1. orthorhombic IrAg3 [Pmm2], cell parameters taken from CoAg3: DFT-PBE (remark: doubtful) mean Fermi velocity 3.522 10⁵ m/s
2. trigonal palladium disulfide [P-3m1]: DFT (LDA) (remark: doubtful) mean Fermi velocity 4.429 10⁵ m/s
3. hexagonal AlSn [P-6m2], under uniaxial strain of -4.5% in the [0001] direction: WC (remark: doubtful) mean Fermi velocity 11.77 10⁵ m/s
4. TiMoN2 [P-3m1], at 15 GPa: DFT-PBE (remark: doubtful) mean Fermi velocity 3.533 10⁵ m/s
5. Te [C2/m]: PW91 mean Fermi velocity 5.784 10⁵ m/s
6. hcp rhenium [P6_3/mmc]: DFT-r2SCAN mean Fermi velocity 5.715 10⁵ m/s, melting point 2805 K [lab value: melting point = 3453 K (ε)]
7. hcp iridium [P6_3/mmc], -1% (0001) biaxial strain: DFT-PBEsol (remark: doubtful) mean Fermi velocity 5.629 10⁵ m/s
8. HfN [P63/mmc]: DFT-r2SCAN (remark: doubtful) mean Fermi velocity 5.180 10⁵ m/s
9. monoclinic AuSbS2 [C2/m], at 4 gigapascals: DFT (LDA) (remark: doubtful) mean Fermi velocity 8.276 10⁵ m/s
10. trigonal AgCu2Sn [P3m1]: DFT-PBEsol mean Fermi velocity 9.709 10⁵ m/s
11. trigonal CoZnTe2 [P3m1]: DFT-PBEsol mean Fermi velocity 2.677 10⁵ m/s, largest spin moment on one atom 1.747 μB
12. rhombohedral InBSb2 [R3m], at 2 gigapascals: DFT-PBE mean Fermi velocity 7.291 10⁵ m/s
13. L12 Pt3Mn: DFT-PBEsol (remark: doubtful) mean Fermi velocity 3.845 10⁵ m/s
14. CoAgZn2 [P4/mmm], +1% biaxial strain in the (001) plane, other dimensions held: DFT-r2SCAN mean Fermi velocity 5.322 10⁵ m/s
15. hexagonal tantalum(III) nitride [P6_3/mmc], cell parameters taken from ZrN: DFT-r2SCAN (remark: doubtful) mean Fermi velocity 4.888 10⁵ m/s
16. tetragonal Ti2Ag [I4/mmm]: DFT-PBEsol mean Fermi velocity 3.148 10⁵ m/s
17. tetragonal LiCu2 [I4/mmm]: PW91 (remark: doubtful) mean Fermi velocity 8.074 10⁵ m/s
18. orthorhombic NbIr [Pmma]: DFT-PBEsol (remark: doubtful) mean Fermi velocity 4.165 10⁵ m/s
19. tetragonal Au2InSb [P4/mmm]: DFT-r2SCAN mean Fermi velocity 9.125 10⁵ m/s
20. cubic Cr3Ge [Pm-3m], -2.25% (111) biaxial strain: DFT-PBE mean Fermi velocity 2.347 10⁵ m/s, energy relative to the unstrained cell 11.67 meV/atom, mean in-plane stress, positive in tension -6.973 GPa
21. beta-CuPd, -2% (001) biaxial strain: AM05 mean Fermi velocity 3.824 10⁵ m/s, energy relative to the unstrained cell 3.312 meV/atom, mean in-plane stress, positive in tension -1.255 GPa
22. α′-CoFe: DFT-PBE (remark: doubtful) mean Fermi velocity 3.646 10⁵ m/s
23. tetragonal copper(I) gallium oxide [I4mm], at 4 gigapascals: PBE+D3(BJ) mean Fermi velocity 4.007 10⁵ m/s
24. hexagonal Cd2Bi [P6/mmm]: DFT-PBE mean Fermi velocity 8.751 10⁵ m/s
25. tetragonal MgPbBi2 [P4/mmm], +2.4% (001) biaxial strain: optB86b-vdW (remark: doubtful) mean Fermi velocity 8.608 10⁵ m/s
26. orthorhombic HfWSbP [Imm2], +1.2% (001) biaxial strain: DFT-PBEsol (remark: doubtful) mean Fermi velocity 3.831 10⁵ m/s
27. LaSnPt2 [P4/mmm]: DFT-PBE (remark: doubtful) mean Fermi velocity 6.377 10⁵ m/s
28. AlCo [Pm-3m], on the lattice of HfCo: DFT-PBE mean Fermi velocity 3.316 10⁵ m/s, largest spin moment on one atom 0.505 μB
29. InGaNSb [P3m1], +0.5% biaxial strain in the (0001) plane: DFT-PBEsol (remark: doubtful) mean Fermi velocity 4.305 10⁵ m/s
30. orthorhombic indium monobismuthide [Pmmn], -3% (001) biaxial strain: WC (remark: doubtful) mean Fermi velocity 9.317 10⁵ m/s
31. tetragonal SnCuO2 [P4mm]: DFT (LDA) mean Fermi velocity 3.263 10⁵ m/s
32. In2NSb [R3m]: DFT-PBEsol (remark: doubtful) mean Fermi velocity 5.176 10⁵ m/s